DFT results

At the Boltzmann equation in r2SCAN+rVV10, with Cd's mass set to 24.3 level, orthorhombic ordered Mg₀.₇₅Cd₀.₂₅O [Pmn2₁] (temperature: 300, mass of: Cd, mass: 24.3) shows a mean lattice thermal conductivity at 300 K by the Boltzmann equation in r2SCAN, with one element's mass changed of 38.72 W/(m K), a lattice thermal conductivity in its best direction at 300 K by the Boltzmann equation in r2SCAN, with one element's mass changed of 45.85 W/(m K), a lattice thermal conductivity in its worst direction at 300 K by the Boltzmann equation in r2SCAN, with one element's mass changed of 34.40 W/(m K), a ratio of the best direction's lattice thermal conductivity to the worst's at 300 K by the Boltzmann equation in r2SCAN, with one element's mass changed of 1.33, a mean lattice thermal conductivity with one isotope of each element at 300 K by the Boltzmann equation in r2SCAN, with one element's mass changed of 40.73 W/(m K) and a mean width of the phonons, as a share of their frequency, at 300 K by the Boltzmann equation in r2SCAN, with one element's mass changed of 0.55 %. According to Boltzmann equation in r2SCAN, with Cu's mass set to 107.9, orthorhombic CuGaSeS [I2₁2₁2₁] (temperature: 300, mass of: Cu, mass: 107.9) has a mean lattice thermal conductivity at 300 K by the Boltzmann equation in r2SCAN, with one element's mass changed of 4.62 W/(m K), a lattice thermal conductivity in its best direction at 300 K by the Boltzmann equation in r2SCAN, with one element's mass changed of 4.72 W/(m K), a lattice thermal conductivity in its worst direction at 300 K by the Boltzmann equation in r2SCAN, with one element's mass changed of 4.51 W/(m K), a ratio of the best direction's lattice thermal conductivity to the worst's at 300 K by the Boltzmann equation in r2SCAN, with one element's mass changed of 1.05, a mean lattice thermal conductivity with one isotope of each element at 300 K by the Boltzmann equation in r2SCAN, with one element's mass changed of 4.65 W/(m K) and a mean width of the phonons, as a share of their frequency, at 300 K by the Boltzmann equation in r2SCAN, with one element's mass changed of 2.38 %. According to Boltzmann equation in r2SCAN+rVV10, with Mg's mass set to 6.9, ilmenite-type MgGeO₃ [R3̄] (temperature: 300, grain: 20, mass of: Mg, mass: 6.9) has a mean lattice thermal conductivity at 300 K by the Boltzmann equation in r2SCAN, with one element's mass changed of 22.28 W/(m K), a lattice thermal conductivity in its best direction at 300 K by the Boltzmann equation in r2SCAN, with one element's mass changed of 24.01 W/(m K), a lattice thermal conductivity in its worst direction at 300 K by the Boltzmann equation in r2SCAN, with one element's mass changed of 18.81 W/(m K), a ratio of the best direction's lattice thermal conductivity to the worst's at 300 K by the Boltzmann equation in r2SCAN, with one element's mass changed of 1.28, a mean lattice thermal conductivity with one isotope of each element at 300 K by the Boltzmann equation in r2SCAN, with one element's mass changed of 22.93 W/(m K) and a mean width of the phonons, as a share of their frequency, at 300 K by the Boltzmann equation in r2SCAN, with one element's mass changed of 1.04 %. At the Boltzmann equation in r2SCAN, with Mg's mass set to 9 level, tetragonal MgCdSn₂As₄ [I4̄] (temperature: 300, mass of: Mg, mass: 9.0) shows a mean lattice thermal conductivity at 300 K by the Boltzmann equation in r2SCAN, with one element's mass changed of 8.57 W/(m K), a lattice thermal conductivity in its best direction at 300 K by the Boltzmann equation in r2SCAN, with one element's mass changed of 8.68 W/(m K), a lattice thermal conductivity in its worst direction at 300 K by the Boltzmann equation in r2SCAN, with one element's mass changed of 8.35 W/(m K), a ratio of the best direction's lattice thermal conductivity to the worst's at 300 K by the Boltzmann equation in r2SCAN, with one element's mass changed of 1.04, a mean lattice thermal conductivity with one isotope of each element at 300 K by the Boltzmann equation in r2SCAN, with one element's mass changed of 8.73 W/(m K) and a mean width of the phonons, as a share of their frequency, at 300 K by the Boltzmann equation in r2SCAN, with one element's mass changed of 0.78 %.